rutile SnO2 [P42/mnm], In on Sn's site next to Sb on Sn's site, charge +1, spin 1/2, about Cs symmetry, nucleus: Sn with 6 O at 2.07 to 2.08 Å, 3.7 Å from the atom with the most spin; hybrid DFT (HSE06) (remark: the isotropic part lacks core polarization); tin-119 hyperfine tensor eigenvalue with the smallest absolute value: 11.2 MHz; intermediate-magnitude principal value of the ¹¹⁹Sn hyperfine tensor: 12.4 MHz; largest-magnitude ¹¹⁹Sn A-tensor principal component: 12.7 MHz